Calculated properties

We ran DD-r2SCANH on HfMg$_4$SiO$_8$ (space group P3m1) and found that its energy at which optical absorption first reaches 10 per micrometre is 8.777 eV, its optical reflectivity at a wavelength of 589 nm is 5.859 %, its RI at 589 nm is 1.639, its imaginary refractive index (589 nm) is 0.000, its RI at 193 nm is 1.778 and its imaginary refractive index (193 nm) is 0.000.
We ran r2SCAN meta-GGA on NbVCN (space group C2/m) (at 3 gigapascals) and found that its a is 10.13 Å, its length of lattice vector b is 3.040 Å, its c-axis lattice parameter is 5.266 Å, its ρ$_{calc}$ is 7.073 g cm⁻³, its average distance from each atom to its closest neighbor is 2.066 Å and its distance from niobium to the closest atom in its first coordination shell is 2.092 Å.